First-principles data

solid As4O6 (SMILES O1[As]2O[As]3O[As]1O[As](O2)O3), molecular crystal, space group Fd-3m, 2 formula units per primitive cell | rev-vdW-DF2 | mean As-O bond length: 1.835 Å | shortest intermolecular As-O contact: 2.96 Å | shortest intermolecular O-O contact: 2.96 Å | shortest intermolecular As-As contact: 3.91 Å